Calculated properties

Compound & Space group & Functional & Remark & Energy relative to the Immm structure [meV/atom] \\
\hline
Ti-Ta-Mo compound TiTa$_2$Mo & P4/mmm & hybrid DFT (HSE06) & doubtful: it includes the strain energy of another functional's geometry & 10.19 \\
AuIF6 & Fm-3m & DFT (r2SCAN) & doubtful: it includes the strain energy of another functional's geometry & 0.010 \\